DFT results

We ran r2SCAN ΔSCF on r2SCAN+rVV10 geometries on a surface W atom (bonded to H and 10 W, and to C and Ga of the adsorbate; 0.1 Å above the adsorbate-free surface's top heavy atom; one of 2 alike) beside intact adsorbed GaMe3 on W(110) (clean surface) (areal coverage of 0.88 per square nanometer) (remark: its lab check passed, but had no case like this; at best metastable, as a reacted form is lower) and found that its BE(W 4f7/2) relative to the Fermi edge with single-line experimental calibration is 31.32 eV, its ΔEB(W 4f7/2) relative to the substrate line is -0.07 eV, its W 4f7/2 CLS in the initial-state approximation, relative to the substrate peak is 0.10 eV and its final-state (screening) contribution to the W 4f7/2 binding energy shift from the substrate line is -0.17 eV.